Calculated properties

compound  symmetry  system  method  remark  ⁷⁵As isotropic hyperfine coupling constant a_iso [MHz]  ⁷⁵As dipolar hyperfine coupling A_dip (A∥ = A_iso + 2A_dip) [MHz]
zincblende AsGa  F-43m, No. 216  vacancy on the arsenic sublattice complexed with an interstitial hydrogen atom (V_As–H_i), charge -1, spin 1/2, about C1 symmetry, nucleus: As with 4 Ga at 2.44 to 2.49 Å, 2.49 Å from the atom with the most spin  PBEsol on HSE06 geometries  this charge is never the stable one; the isotropic part lacks core polarization; in a test radical the isotropic part was over 25% off the all-electron value  139  21.4
C  Fd-3m  As on C's site, charge 0, spin 1/2, about C3v symmetry, nucleus: As with 4 C at 1.77 to 1.79 Å, part of the defect and with the most spin  PBEsol on HSE06 geometries  the cell is far too small for this state; the isotropic part lacks core polarization; in a test radical the isotropic part was over 25% off the all-electron value  3.08  24.5
Si-I  -  arsenic on a lattice site complexed with zinc on a lattice site (As_Si–Zn_Si), charge 0, spin 1/2, about Cs symmetry, nucleus: As with 3 Si at 2.39 Å and 1 Zn at 2.45 Å, part of the defect, 3.93 Å from the atom with the most spin  HSE06 hybrid DFT  the isotropic part lacks core polarization; in a test radical the isotropic part was over 25% off the all-electron value  -21.8  2.10
4H-CSi  -  substitutional arsenic impurity at the silicon site complexed with a substitutional nitrogen impurity at the carbon site (As_Si–N_C), 4H polytype, charge +1, spin 1/2, on the hexagonal site of C and the quasi-cubic site of Si, about Cs symmetry, nucleus: As with 3 C at 1.92 Å, part of the defect and with the most spin  HSE06 hybrid DFT  the isotropic part lacks core polarization; in a test radical the isotropic part was over 25% off the all-electron value  1913  156